First-principles data

Q: What does HSE06 give for a neutral missing sulfur atom in Pb2Sn2SSe3 (#166) (vs. pure elements, 32 atoms/cell) (remark: doubtful: it includes the strain energy of another functional's geometry)?
A: The formation energy is 2.24 eV.

Task: estimate the SevenNet-0 (machine-learned potential) result for a neutral missing strontium atom (site 1 of 2) in KSr2InBr6 (#146) (vs. pure elements, 30 atoms/cell).
Answer: formation energy 4.66 eV

Task: estimate the vdW-DF2 result for neutral silver on the barium site in BaAg2GeS4 (#23) (vs. pure elements, 32 atoms/cell) (remark: doubtful: it includes the strain energy of another functional's geometry).
Answer: formation energy 5.37 eV

Task: estimate the PBEsol result for neutral vanadium on the tantalum site in VTaO4 (#13) (vs. pure elements, 24 atoms/cell).
Answer: formation energy 1.29 eV

Q: What does PBEsol give for a neutral missing phosphorus atom (site 7 of 8) in TaNbMo2P4 (#156) (vs. pure elements, 48 atoms/cell)?
A: The formation energy is 4.10 eV.

Task: estimate the r2SCAN+rVV10 result for a neutral missing tellurium atom (site 1 of 3) in TaW3S5Te3 (#6) (vs. pure elements, 24 atoms/cell).
Answer: formation energy 2.50 eV

Task: estimate the r2SCAN+SOC result for neutral platinum on the germanium site in Pt7Ge (#225) (32-atom supercell, Ge-rich conditions).
Answer: formation energy 1.38 eV

Q: What does MS-PBEl give for a neutral missing gold atom (site 2 of 3) in Au5Cu3 (#65) (32-atom supercell, Au-rich conditions) (remark: doubtful: it includes the strain energy of another functional's geometry)?
A: The formation energy is 1.11 eV.